DFT results

monoclinic Hf4NbS10 (C2/m, #12), Cl-for-S substitution (ClS) (site 3 of 5), 1 out of 30
functional: HSE06+D3(BJ)
remark: doubtful: the cells may differ in a second way, such as a distortion that only some of them made, so their differences needn't come from the stated change
electronic density of states near the Fermi level (within about 0.4 eV): 0.089 states/eV per atom

Y3Rh2Ag (P4/mmm)
functional: HSE
remark: doubtful: it includes the strain energy of another functional's geometry
formation energy: -0.82 eV/atom

orthorhombic Na2Ga2GeSe6 (Fdd2, #43)
functional: r²SCAN
unit-cell parameter a: 13.23 Å
lattice parameter b: 23.86 Å
c-axis lattice parameter: 7.638 Å

BaPt2In (R-3m), (11-20) surface, 4.6 Å film
functional: r²SCAN
mean nearest-neighbor separation: 2.753 Å
slab thickness d between the centres of the outermost atoms: 2.698 Å
min. internuclear distance: 2.607 Å

trigonal PdPtSb2 (P-3m1, #164), neutral Pd on the Sb site (PdSb), 36-atom supercell, referenced to the pure elements
functional: WC
remark: doubtful: it includes the strain energy of another functional's geometry
formation energy: 0.99 eV

Ca5Ir3S9O3 (P-62m)
functional: HSE
remark: doubtful
atomic volume: 20.2 Å³ per atom

orthorhombic UBN (Cmcm, #63), (100)-oriented surface, 5.3 Å thick film
functional: HSE
electronic density of states near the Fermi level (within about 0.2 eV): 0.447 states/eV per atom

monoclinic LiCrGe2O6 (C2/c, #15), (001)-oriented surface, 10.2 Å thick film
functional: GGA-PBEsol
IP: 5.55 eV

SrI2-type EuI2
functional: HSE
maximum spin magnetic moment on a single atom: 6.983 μB

rhombohedral NaGeCl3 (R3c, #161), neutral Na vacancy (VNa), 30-atom supercell, referenced to the pure elements
functional: SevenNet-l3i5 (machine-learned potential)
formation energy: 3.01 eV

Sc2AlN3 (P21/m), (100) surface, 10.6 Å film
functional: r²SCAN
workfunction: 3.55 eV

orthorhombic RuCo2Ni2RhAl6 (Pmm2, #25)
functional: r²SCAN
VRH Poisson's ratio: 0.253
v_L (polycrystal): 7.053 km/s
polycrystalline shear wave velocity: 4.056 km/s
elastic Debye temperature θ_D: 582.6 K